reaction cyclo[CCCHCHCHCH]* → cyclo[CCCCHCHCH]* + H* on Si/Ti-terminated C54-TiSi₂(131) (axes a < b < c) by harmonic transition-state theory on r²SCAN+rVV10//rev-vdW-DF2 (remark: the same calculation in rev-vdW-DF2 missed its lab check on barriers) -> decadic logarithm of the forward rate coefficient in s⁻¹ at 200 °C 0.3, decadic logarithm of the forward rate coefficient in s⁻¹ at 300 °C 2.6, decadic logarithm of the forward rate coefficient in s⁻¹ at 400 °C 4.2, base-10 logarithm of the per-site reverse rate constant in s⁻¹ at 300 °C and unit coverages 6.8
the gas-phase protolysis HfF4 + CH3CH(CH3)OH → Hf(CH3CH(CH3)O)F3 + HF by transition-state theory with Eckart tunneling on r²SCAN-D4//ωB97X-D3(BJ) (remark: the same calculation in ωB97M-V missed its lab check on rates; overstated, as the saddle lies below the reactants) -> log10(k∞/cm³ molecule⁻¹ s⁻¹) at 100 °C -14.2, log10(k∞/cm³ molecule⁻¹ s⁻¹) at 200 °C -13.6, log10(k∞/cm³ molecule⁻¹ s⁻¹) at 300 °C -13.7, log10(k∞/cm³ molecule⁻¹ s⁻¹) at 400 °C -13.9
gaseous GeHMe2Cl, name: chlorodimethylgermane by G0W0@ωB97X-D3(BJ)//ωB97X-D3(BJ) -> binding energy of occupied level 1 counted down from the HOMO, degenerate levels counted once 10.8 eV, binding energy of occupied level 2 counted down from the HOMO, degenerate levels counted once 11.0 eV, binding energy of occupied level 3 counted down from the HOMO, degenerate levels counted once 12.2 eV, binding energy of occupied level 4 counted down from the HOMO, degenerate levels counted once 12.6 eV, binding energy of occupied level 5 counted down from the HOMO, degenerate levels counted once 14.5 eV, binding energy of occupied level 6 counted down from the HOMO, degenerate levels counted once 15.0 eV
OH⁻-induced rupture of the Si–Si bond in the model silicon cluster SiF₃-SiF₃ in water, plus 3 explicit H2O, etchant conc. 1 M, proceeding associatively by ωB97M-V/SMD//B3LYP-D4 (remark: this method missed its lab check) -> relative electronic energy of the pre-reactive complex (separated reactants set to zero) -28.4 kJ mol⁻¹, ΔE_elec of TS1 (Si–O formation, H transfer) vs. separated reactants -27.5 kJ mol⁻¹, ΔEel (separated reactants → INT1 adduct) -196.8 kJ mol⁻¹, electronic energy of TS2 (Si–Si bond cleavage) relative to separated reactants -157.5 kJ mol⁻¹, electronic energy of the second intermediate (bond cleaved, new group on the central atom) relative to the separated reactants -170.5 kJ mol⁻¹, electronic energy of the third intermediate relative to the separated reactants, with the bond broken and a new group on the center -185.5 kJ mol⁻¹
A-type lanthanum(III) oxide, Zr–N defect pair (ZrLa–NO), most stable configuration of each charge state by DD-r²SCAN (remark: not checked against measurements) -> V_rel (q = 0) -3.7 Å³, slope of the defect formation energy versus biaxial strain in the (001) plane (tensile positive) for charge state 0 83 meV/%, strain derivative of the defect formation energy under uniaxial tension along [100], charge state 0 16 meV/%
three-coordinated Si bonded to one Ge, one O and one Si near the interface of HfO₂/SiO₂ on Si₀.₅Ge₀.₅(001) biaxially strained to Si, 0.7 Å into the Si0.5Ge0.5 from interface 1, the upper (001) face of Si0.5Ge0.5 against SiO2, total charge 0, reaction: Si• + NH3 → Si-NH2 + H by RPBE (remark: one path at one site in one model; the released atom ends up bonded, not free; not checked against measurements) -> EIS relative to neutral DB + NH₃(g) -1.26 eV, ETS relative to neutral DB + NH₃(g) 1.66 eV, final-state energy on the reaction path, measured from the unreacted neutral dangling bond and isolated NH₃ 0.16 eV
hydroxylated (-111) face of monoclinic-phase ZrO₂ bearing 4.5 bridging OH groups per square nanometer, C atom (bonded to 2 F and C, and to O of the surface) of intact adsorbed hexafluorobutadiene, adsorbed at a surface density of 0.75 × 10¹⁴ per cm² by r²SCAN+rVV10 -> minimum C–F bond length 1.36 Å, max. C-F bond distance 1.46 Å, C-C bond distance 1.51 Å, interatomic distance of the C-O bond (adsorbate to substrate) 1.34 Å, height along the surface normal, measured from the adsorbate-free slab's topmost heavy atom 0.6 Å
Br-terminated Si(100)-(2×1) (one Br per dimer atom), one impact of a neutral 15 eV Ar atom, θi = 0°, aim point 0.1 Å off the centre of the largest gap between the top atoms, impact parameters 1.90 Å to Si (1.2 Å below the top) and 0.15 Å to Si (2.5 Å below the top), T = 0 K, depth zero at the host's topmost atom and positive inward by r²SCAN molecular dynamics (remark: the total energy wasn't well conserved; one trajectory, not a mean) -> slab kinetic energy at 163.8 fs 2.81 eV, slab kinetic energy at 370.8 fs 3.55 eV, slab kinetic energy at 577.5 fs 4.69 eV
aniline adsorbed on bare amorphous Al2O3, undissociated, 0.90 molecules/nm² by r²SCAN+rVV10 (remark: one small patch, and a learned potential made the glass) -> min. d(N–Al), adsorbate N to surface Al 2.03 Å, largest change in C-N bond length on adsorption 0.056 Å, largest Δd(C-C) on adsorption -0.013 Å, largest change in N-H bond length on adsorption 0.010 Å
wurtzite gallium(III) nitride, In–B defect pair (InGa–BGa), charge 0, atom: B with 4 N at 1.62 to 1.69 Å, part of the defect by r²SCAN ΔSCF (remark: such values missed their lab check, which had only other elements) -> B 1s binding energy minus that of boron substituting for gallium in charge state 0 -0.05 eV, B 1s BE shift due to initial-state effects, relative to the B-on-Ga defect at q = 0 -0.07 eV, final-state contribution to the B 1s core-level shift relative to B on the Ga site in charge state 0 0.02 eV
a single W adatom at a B step (with a triangular microfacet) of Ru(0001) by transition-state theory on RPBE with PBEsol's prefactor (remark: the same calculation in r2SCAN+rVV10 missed its lab check on barriers; the adatom is metastable, as it's lower once it enters or rearranges the surface; the prefactor is assumed, and may be tenfold off) -> rate constant k(25 °C) per path for descent of the step by the exchange mechanism 44000 s⁻¹, rate constant k(100 °C) per path for descent of the step by the exchange mechanism 1.6e+06 s⁻¹, rate constant k(250 °C) per path for descent of the step by the exchange mechanism 9.3e+07 s⁻¹, rate constant k(400 °C) per path for descent of the step by the exchange mechanism 8.9e+08 s⁻¹
Si₀.₅Ge₀.₅(100) with all dimers as OH–Si–Ge–H, alternating in orientation along the row, W atom (in F5W; bonded to 5 F, and to O of the surface) of the adsorbed product of the step O-H* + WF6 → O-WF5* + HF, adsorbed at a surface density of 0.82 × 10¹⁴ per cm² by HSE06 ΔSCF on r²SCAN+rVV10 geometries (remark: not checked against measurements; one random arrangement of the alloy; the product may have lower forms; less sure, as electrons probably drifted into a level that the hole pulls down; less sure for a transition metal in a compound) -> W 4f7/2 core-level shift with respect to W bound to 6 F atoms in gaseous WF₆ -5.57 eV
amorphous multicomponent oxide with In, Ga and Zn cations in a mole ratio of 1:3:2, O atom (bonded to 2 Ga and 2 Zn; 3.63 Å from the defect) at interstitial H (charge +1; as a hydroxyl; nearest metals Ga at 2.5 Å, Ga at 2.5 Å, Ga at 3.3 Å, Zn at 3.4 Å and Ga at 3.5 Å) by LAK on r²SCAN geometries (remark: such values missed their lab check; a learned potential made the glass) -> electric quadrupole coupling constant C_Q of the O-17 nucleus 2.74 MHz
TaN in P-62m, Ni on Ta's site, the lowest of the inequivalent sites by RPBE on r²SCAN geometries (remark: not checked against measurements; may not be converged with the cell's size) -> heat of solution of nickel (references: bulk Ni and bulk Ta) 3.10 eV
the reaction AlH3I* + Cu* → AlH2I* + CuH* on Al/Cu-terminated η2-CuAl(001) (axes b < c < a) by harmonic transition-state theory on r²SCAN+rVV10//rev-vdW-DF2 (remark: the same calculation in rev-vdW-DF2 missed its lab check on barriers; the saddle is only one stage's, and another may be higher; DFT didn't follow the whole path) -> base-10 logarithm of the per-site forward rate constant in s⁻¹ at 200 °C and unit coverages 9.5, base-10 logarithm of the per-site forward rate constant in s⁻¹ at 300 °C and unit coverages 10.2, base-10 logarithm of the per-site forward rate constant in s⁻¹ at 400 °C and unit coverages 10.7, base-10 logarithm of the per-site reverse rate constant in s⁻¹ at 300 °C and unit coverages 6.4
PtAl2 in Fm-3m, V on Pt's site by optB86b-vdW on r²SCAN geometries (remark: not checked against measurements) -> heat of solution of vanadium (references: bulk V and bulk Pt) 4.48 eV